{"compound": "Ti₂PbC", "space_group": "P6₃/mmc, hexagonal", "method": "a learned potential, at 300 K with vibrations, on a structure that the potential relaxed and DFT didn't", "volume at 300 K with vibrations by a learned potential [Å³ per atom]": 15.40}
{"compound": "LuScRh₂", "space_group": "Fm3̄m, cubic", "method": "r2SCAN", "phonon-limited resistivity at 300 K along the best direction in r2SCAN [μΩ cm]": 3.54, "ratio of the highest to the lowest resistivity by direction in r2SCAN": 1, "phonon-limited resistivity at 77 K by Ziman's formula in r2SCAN [μΩ cm]": 0.61, "rise of the phonon-limited resistivity with temperature at 300 K in r2SCAN [% per K]": 0.36, "Drude lifetime of the electrons at 300 K [fs]": 58.6, "plasma energy in r2SCAN [eV]": 4.85}
{"compound": "NiAs-type TiSb", "system": "spin-unpolarized", "method": "r2SCAN", "energy of formation [eV/atom]": -0.6, "experimental value": "TiSb (P63/mmc): formation enthalpy -140.6 kJ/mol (combustion calorimetry)"}
{"compound": "BiIn₃O₆", "space_group": "R3, rhombohedral", "method": "r2SCAN", "volume [Å³/atom]": 14}
{"compound": "Na₃Hg₂", "space_group": "P4₂/mnm, tetragonal", "method": "r2SCAN", "density [g/cm³]": 5.77, "energy above competing phases [meV/atom]": 53, "cohesive energy [eV/atom]": 1.01, "states at Fermi level [per eV per atom]": 0.44, "experimental value": "density 5.66 g/cm³ (Na3Hg2 type, X-ray density from lattice parameters)"}
{"compound": "Rb₂WMo₂O₁₀", "space_group": "P2₁2₁2₁, orthorhombic", "method": "r2SCAN", "volume [Å³/atom]": 16}
{"compound": "Sr2(BH4)I3", "space_group": "R3m", "method": "r2SCAN", "energy of formation [eV/atom]": -1.1}
{"compound": "Li₂WO₄", "space_group": "P2₁2₁2₁, orthorhombic", "method": "HSE06", "calculated band gap [eV]": 4.0, "experimental value": "Li2WO4 (R-3): optical gap 4.1 eV (direct allowed Tauc fit, UV-Vis Kubelka-Munk Tauc plot)"}
{"compound": "ordered K₀.₅₂₅Na₀.₄₇₅Cl", "space_group": "Imm2, orthorhombic", "method": "r2SCAN+rVV10", "net moment [μB/atom]": 0.0}
{"compound": "ordered CsBr₀.₅Cl₂.₅", "space_group": "R3̄m, rhombohedral", "method": "HSE06", "net moment [μB/atom]": 0.0}
{"compound": "MgSeO₄", "space_group": "Cmmm, orthorhombic", "method": "r2SCAN", "calculated band gap [eV]": 0.6}
{"compound": "Li₃Pd₄Pb", "space_group": "I4/mmm, tetragonal", "method": "r2SCAN", "plasma energy in r2SCAN [eV]": 4.93, "resistivity at 300 K of a square wire 8 nm wide in r2SCAN [μΩ cm]": 19.8, "phonon-limited resistivity at 77 K by Ziman's formula in r2SCAN [μΩ cm]": 1.70, "rise of the phonon-limited resistivity with temperature at 300 K in r2SCAN [% per K]": 0.36, "Drude lifetime of the electrons at 300 K [fs]": 22.8, "ratio of the highest to the lowest resistivity by direction in r2SCAN": 1.68}
{"compound": "Th₂O₂Te", "space_group": "I4/mmm, tetragonal", "method": "r2SCAN", "energy of formation [eV/atom]": -2.9}
{"compound": "alpha-Bi₂Ti₄O₁₁", "method": "DD-r2SCANH with spin-orbit coupling", "excess of the least direct gap over the band gap by DD-r2SCANH [eV]": 0.33}
{"compound": "RbAuH₂", "space_group": "P6₃/mmc, hexagonal", "method": "r2SCAN", "energy of formation [eV/atom]": -0.3}
{"compound": "Cs₂ScGaCl₆", "space_group": "Fm3̄m, cubic", "method": "r2SCAN+rVV10", "energy of formation [eV/atom]": -2.2}
{"compound": "Ta₂CAs", "space_group": "P6₃/mmc, hexagonal", "method": "r2SCAN", "density [g/cm³]": 13.12, "energy above competing phases [meV/atom]": -1, "cohesive energy [eV/atom]": 7.27, "states at Fermi level [per eV per atom]": 0.29}
{"compound": "Rb₂CaCl₄", "space_group": "I4/mmm, tetragonal", "method": "r2SCAN+rVV10", "lowest optical vibration at Γ [cm⁻¹]": 30, "highest vibration at Γ, with the longitudinal shift [cm⁻¹]": 353, "mean frequency of the polar vibrations [cm⁻¹]": 33}
{"compound": "PtTe", "space_group": "P63/mmc", "method": "r2SCAN+rVV10", "energy of formation [eV/atom]": -0.2}
{"compound": "CdSb₂Br₂", "space_group": "P3̄m1, trigonal", "method": "rev-vdW-DF2", "volume [Å³/atom]": 32}
{"compound": "NaMgPt", "space_group": "F4̄3m, cubic", "method": "r2SCAN", "net moment [μB/atom]": 0.0}
{"compound": "cotunnite-type SnCl₂", "method": "r2SCAN+rVV10", "static permittivity": 59}
{"compound": "ZrNb2MoN4", "space_group": "P-6m2", "method": "PBEsol", "logarithmic mean energy of the phonons that couple [meV]": 33.0, "London penetration depth without defects [nm]": 78, "coherence length without defects [nm]": 1627, "product of λ and the phonons' mean square energy [meV²]": 630}
{"compound": "K₂Th₂P₃F", "space_group": "R3̄m, rhombohedral", "method": "r2SCAN, of the electrons alone, at long wavelengths", "refractive index": 2.749, "birefringence": 1.014}
{"compound": "Li₄CdP₂", "space_group": "P3m1, trigonal", "method": "r2SCAN+rVV10", "density [g/cm³]": 2.88, "cohesive energy [eV/atom]": 2.73}
{"compound": "Hf3CN2", "space_group": "P-3m1", "system": "species: O2", "method": "r2SCAN", "energy given off on taking up O2 [eV per molecule]": 9.27, "mass that the first step takes up as O2 [%]": 1.4}
{"compound": "Cu₃SbS₄", "space_group": "P4̄3m, cubic", "method": "r2SCAN", "electronic permittivity by r2SCAN": 5.26}
{"compound": "SrAlSiH", "space_group": "P3m1, trigonal", "method": "r2SCAN", "density [g/cm³]": 3.12, "energy above competing phases [meV/atom]": -54, "cohesive energy [eV/atom]": 3.63}
{"compound": "zircon ScVO₄", "method": "r2SCAN+rVV10", "energy of formation [eV/atom]": -3.2}
{"compound": "ScOCl", "space_group": "P6̄m2, hexagonal", "method": "r2SCAN+rVV10", "density [g/cm³]": 3.02, "energy above competing phases [meV/atom]": 266, "cohesive energy [eV/atom]": 5.87}
{"compound": "GaSbCl", "space_group": "P-3m1", "method": "r2SCAN+rVV10", "density-of-states mass of the electrons [mₑ]": 0.46, "electron mass in the lightest direction [mₑ]": 0.09, "electrons' distance to the next band at their edge [eV]": 0.50, "density-of-states mass of the holes [mₑ]": 1.28, "hole mass in the lightest direction [mₑ]": 0.33, "hole mass in the heaviest direction [mₑ]": 10.32}
{"compound": "TaMoS₄", "space_group": "P6̄m2, hexagonal", "method": "r2SCAN", "largest atomic moment [μB]": 0.26, "magnetisation [T]": 0.06, "size of the spin polarisation at Fermi level [%]": 46, "lead of parallel spins over the best other order [meV per magnetic atom]": 11}